{"compound": "AlN", "space_group": "P63mc", "system": "mode I cleavage on (0001), wurtzite structure, cut between atomic planes 1.90 Å apart, with Al outermost on one side and N on the other", "method": "r2SCAN+rVV10 on r2SCAN geometries", "remark": "not checked against measurements", "ideal cleavage strength (rigid separation, estimated at the opening where the r2SCAN stress peaks) [GPa]": 51.9}